Computed values

Li2MgSb in F-43m, No. 216 by DFT-r2SCAN => lowest principal plasma energy 4.38 eV, integrated solar absorptance A_sol of an optically flat surface 44 %, plasmonic FOM (−Re ε/Im ε) at 250 nm 1.12, reflectance (250 nm) 64 %, luminous transmittance in daylight (10 nm film) 65 %, reflectance difference between polarizations at 250 nm 0 points
2H-TaS2 in P63/mmc, No. 194 by r2SCAN+rVV10 => lowest principal plasma energy 1.18 eV, integrated solar absorptance A_sol of an optically flat surface 71 %, plasmonic FOM (−Re ε/Im ε) at 633 nm 0.00, reflectance (633 nm) 25 %
AgWO3 in Pm-3m, No. 221 by DFT-r2SCAN => lowest principal plasma energy 5.10 eV, integrated solar absorptance A_sol of an optically flat surface 38 %, plasmonic FOM (−Re ε/Im ε) at 633 nm 2.39, reflectance (633 nm) 70 %, luminous transmittance in daylight (10 nm film) 92 %, reflectance difference between polarizations at 633 nm 0 points
CaPtP in I41md, No. 109, wavelength: 800, thickness: 10 by DFT-PBEsol => lowest principal plasma energy 3.72 eV, plasma frequency anisotropy ωp,mid/ωp,max along the principal axes 1, reflectance (800 nm) 47 %, plasmonic FOM (−Re ε/Im ε) at 800 nm 0.00, L* 74, a* 0.00
KCu2S2 in Pnma, No. 62 by r2SCAN+rVV10 => lowest principal plasma energy 1.45 eV, integrated solar absorptance A_sol of an optically flat surface 64 %, plasmonic FOM (−Re ε/Im ε) at 1064 nm 1.78, reflectance (1064 nm) 75 %, luminous transmittance in daylight (10 nm film) 87 %, reflectance difference between polarizations at 1064 nm 13 points
Dy3Sc2S6 in C2/m, No. 12 by DFT-r2SCAN => lowest principal plasma energy 3.82 eV, integrated solar absorptance A_sol of an optically flat surface 52 %, luminous transmittance in daylight (200 nm film) 6 %, plasma frequency anisotropy ωp,mid/ωp,max along the principal axes 0.88
Cs2AgBr4 in I4/mmm, No. 139 by DFT-r2SCAN => lowest principal plasma energy 0.37 eV, integrated solar absorptance A_sol of an optically flat surface 76 %, plasmonic FOM (−Re ε/Im ε) at 633 nm 0.00, reflectance (633 nm) 7 %, luminous transmittance in daylight (10 nm film) 88 %
Sr2GaSn in Amm2, wavelength: 633, thickness: 10 by DFT-r2SCAN => lowest principal plasma energy 0.96 eV, reflectance (633 nm) 45 %, plasmonic FOM (−Re ε/Im ε) at 633 nm 0.00, L* 72, a* 0.00, CIELAB yellow-blue coordinate b* -2
LuPdZn in P-62m, No. 189, wavelength: 633, thickness: 10 by DFT-PBE => lowest principal plasma energy 3.29 eV, reflectance (633 nm) 62 %, plasmonic FOM (−Re ε/Im ε) at 633 nm 0.70, L* 79, a* 2, CIELAB yellow-blue coordinate b* 6
Hg3WF6 in P-31m, No. 162 by DFT-r2SCAN => lowest principal plasma energy 0.36 eV, integrated solar absorptance A_sol of an optically flat surface 58 %
CaIr2Si2 in I4/mmm, wavelength: 633, thickness: 10 by DFT-PBE => lowest principal plasma energy 4.04 eV, lowest plasmon energy 19.25 eV, plasmonic FOM (−Re ε/Im ε) at 633 nm 0.00, L* 74, width of the hyperbolic energy window 0.00 eV
YOTeI in P4/nmm, No. 129 by r2SCAN+rVV10 => lowest principal plasma energy 0.02 eV, integrated solar absorptance A_sol of an optically flat surface 67 %, plasmonic FOM (−Re ε/Im ε) at 1550 nm 4.94, reflectance (1550 nm) 67 %, reflectance difference between polarizations at 1550 nm 79 points